DFT results

Calculations on La migration by the vacancy mechanism in RhAl (Pm-3m) (on Rh's site, paired with a vacancy of Rh) with r²SCAN yield a Q_Bader(La), lowest-energy state of 0.82 e, a local magnetic moment on La in the most stable configuration of 0 μB, a defect relaxation volume in the ground state of 17.8 Å^3, a d_min(La-Al) in the lowest-energy configuration of 2.77 angstrom and a d_min(La-Rh) in the lowest-energy configuration of 2.81 angstrom. With r²SCAN, we obtain for substitutional La in Os (P6₃/mmc, hexagonal) a Bader charge on La of 1.00 e, a La magnetic moment of 0 μB, a defect relaxation volume of 11.5 Å^3 and a minimum La-Os distance of 2.77 angstrom. With r²SCAN, we obtain for substitutional La on the Ni site in amorphous Ni₅₀Ta₅₀ (average over sites) (remark: a learned potential made the glass) a Bader charge of La of 0.52 e, a Bader volume of La of 18.6 Å^3, an atomic magnetic moment of La of 0 μB and a nearest-neighbor distance of La of 2.50 angstrom.